compound & symmetry & experiment & method & remark & net magnetization [μB/atom] \\
\hline
Na6VO5Br & F-43m & - & r²SCAN & - & 0.00 \\
CsCoO2 & I-42d & - & r²SCAN & - & 0.00 \\
AlZrSe3 & P21/c & - & r²SCAN & - & 0.00 \\
PaCl4F & P-1, #2 & - & r2SCAN+rVV10 & - & 0.00 \\
Co5B2P & I4/mcm, #140 & - & r²SCAN & - & 0.72 \\
IrCrGaO6 & P4_2nm, #102 & - & r²SCAN & - & 0.00 \\
Cr4La3O12 & Pmmm, #47 & - & GGA-PBE & - & 0.00 \\
Sn2Pt13Co5 & P4/mmm, #123 & - & GGA-PBE & - & 0.00 \\
TaLu2NaO4F4 & I-4, #82 & - & r²SCAN & - & 0.00 \\
In3Ag3Pd4Ba2 & Cmmm, #65 & - & r²SCAN & - & 0.00 \\
V5Co4Ge4 & P-43m & - & r²SCAN & - & 0.08 \\
brown-phase CuLa2BaO5 & - & saturation moment per atom 0.95 μB (La 422-phase, tetragonal P4/mbm, per Cu atom) & r²SCAN & the magnetic order is undecided & 0.11 \\